Calculated properties

At the DFT-r2SCAN level, an H atom (neighbours Zn at 1.69 Å (which has 3 O), Zn at 1.70 Å (2 O); nearest O at 2.85 and 2.89 Å) at an O vacancy holding two H (charge 0; as two H on metals; the missing O was bonded to 1 Ga and 2 Zn; nearest metals Zn at 1.5 Å, Zn at 2.7 Å, Zn at 2.8 Å, Zn at 3.5 Å and Ga at 3.5 Å) in glassy InGaZnO<sub>4</sub> (remark: such values missed their lab check, which had only other elements; a learned potential made the glass; the structure isn't a minimum in HSE06; includes a lasting rearrangement of the glass) shows a quadrupole coupling C_Q of ²H of 0.084 MHz and a field-gradient asymmetry η of 0.01.